When CaLa2Pd [Cmcm, #63] is calculated with r2SCAN meta-GGA, the mean Bader charge on calcium atoms is 1.17 e, the mean Bader charge on lanthanum atoms is 0.41 e and the mean Bader charge on palladium atoms is -1.99 e. When LaCuTeSe [P21/c] is calculated with r²SCAN+rVV10, the mean Bader charge on lanthanum atoms is 1.77 e, the mean Bader charge on copper atoms is 0.21 e, the mean Bader charge on tellurium atoms is -0.84 e and the mean Bader charge on selenium atoms is -1.14 e. When Cu2Cd3P10 [R3m] is calculated with r2SCAN meta-GGA, the mean Bader charge on copper atoms is 0.28 e, the mean Bader charge on cadmium atoms is 0.45 e and the mean Bader charge on phosphorus atoms is -0.19 e. We ran r2SCAN meta-GGA on Rb5(HF2)F4·2H2O [Pccn, #56] and found that its mean Bader charge on rubidium atoms is 0.90 e, its mean Bader charge on oxygen atoms is -1.33 e, its mean Bader charge on hydrogen atoms is 0.65 e and its mean Bader charge on fluorine atoms is -0.85 e. We ran r²SCAN+U on Na2Co2TeO6 [C2/m] and found that its mean Bader charge on sodium atoms is 0.88 e, its mean Bader charge on cobalt atoms is 1.37 e, its mean Bader charge on tellurium atoms is 3.34 e and its mean Bader charge on oxygen atoms is -1.31 e. When Ba2TiPoO6 [Fm-3m, #225] is calculated with r2SCAN meta-GGA, the mean Bader charge on barium atoms is 1.59 e, the mean Bader charge on titanium atoms is 2.33 e, the mean Bader charge on polonium atoms is 2.39 e and the mean Bader charge on oxygen atoms is -1.32 e. We ran r2SCAN meta-GGA on Zn2Ga [Pnma, #62] and found that its mean Bader charge on zinc atoms is 0.04 e and its mean Bader charge on gallium atoms is -0.07 e. When TaMoCo4 [P-3m1, #164] is calculated with r2SCAN meta-GGA, the mean Bader charge on tantalum atoms is 0.96 e, the mean Bader charge on molybdenum atoms is 0.41 e and the mean Bader charge on cobalt atoms is -0.34 e.